Simulation summary

## Co3FeSc2 (space group #166)
r2SCAN results
average energy of a set of vacancies: 2.18 eV

## ZnSrSi (space group #187)
r2SCAN results
average energy of a set of vacancies: 1.86 eV

## BeNiNb4Ta4Si2 (space group #125)
r2SCAN results
average energy of a set of vacancies: 3.43 eV

## CoFe5Ge6 (space group #10)
r2SCAN results
average energy of a set of vacancies: 1.15 eV

## AlNiHf (space group #189)
r2SCAN results
average energy of a set of vacancies: 1.97 eV

## CoSi4 (space group #139)
r2SCAN results
average energy of a set of vacancies: 1.40 eV

## ZnCuThBaSi2 (space group #156)
r2SCAN results
average energy of a set of vacancies: 1.92 eV

## Ti2Sc3Ge3 (space group #193)
PBEsol results
average energy of a set of vacancies: 2.54 eV

## epsilon-TiO
r2SCAN results
average energy of a set of vacancies: 0.98 eV

## TiTa3Si2 (space group Cmmm)
r2SCAN results
average energy of a set of vacancies: 2.84 eV

## V6TcRu (space group I4/mmm)
r2SCAN results
average energy of a set of vacancies: 3.40 eV

## δ-NiIn (space group Pm-3m)
r2SCAN results
average energy of a set of vacancies: 0.08 eV